Calculated properties

formula & space group & system & theory & remark & result & measured \\
\hline
willemite-II Si3N4 & I-43d, #220 & In_Si, 8.33% In doping & PBEsol & - & net spin moment of the cell 0.999 μB; largest spin moment on one atom 0.079 μB & - \\
B1 PbS & - & (110) surface, film thickness 12.5 Å & HSE06 & - & calculated smallest direct gap 1.601 eV & bulk PbS (rocksalt, Fm-3m): smallest direct gap = 0.41 eV (300 K, direct) \\
GeSb2Se4 & - & two-dimensional (2D) nanosheet & rev-vdW-DF2 & doubtful & ionization energy 5.01 eV & - \\
Sn & Fm-3m & (111) surface, 13.7 Å film & LDA & doubtful: it includes the strain energy of another functional's geometry & surface energy 0.47 J/m2 & Sn (I41/amd): mean surface energy = 0.68 J/m² (polycrystal) \\
NiCo2Si6 & I4/mmm, #139 & (100) surface, film thickness 7.6 Å & PBE & - & mean distance to the nearest neighbour 2.314 Å; distance between the film's outermost nuclei 6.045 Å; shortest distance between two atoms 2.264 Å & - \\
ordered In0.8Al0.2P0.6As0.4 & P1, #1 & - & HSE06@PBE & - & calculated band gap 1.05 eV & - \\
rutile TiO2 & - & Bi_Ti, 1 out of 8 & PBE & doubtful & net spin moment of the cell 0.500 μB; largest spin moment on one atom 0.126 μB & - \\
Al3ScO6 & R3, #146 & Vac_Al^{0} (site 3 of 3), relative to the pure elements, supercell of 40 atoms & MACE-MPA-0 (machine-learned potential) & - & formation energy 10.98 eV & - \\
hexagonal ZnS & - & (11-20) surface, film thickness 5.8 Å & vdW-DF2 & - & surface energy 0.53 J/m2 & - \\
GaAgSbCl & R3m, #160 & - & PBE & - & volume 29.4 Å³/atom & - \\
NiH & - & (001)-oriented film, thickness ~9 Å, Co replacing the outermost Ni atoms & LDA & - & net magnetic moment 0.32 μB/atom & - \\
WGeSi & I4mm & (100) surface, 4.9 Å film & PBE & - & density of states within about 0.2 eV of the Fermi level 0.484 states/eV per atom & - \\